First-principles data

r2SCAN on r2SCAN+rVV10 geometries run on a free-standing (001) film of 6 cation layers cut from polar orthorhombic (Pca21) HfO2, polar axis c, with 2 HF taken up on each face per 26 Å² cell, faces named by its polarization as cut (remark: not checked against measurements; the film left that phase as it relaxed, and what it became depends on the search; sensitive to the arrangement of H) finished: vacuum-level shift on going from the negatively to the positively polarised face = 0.00 eV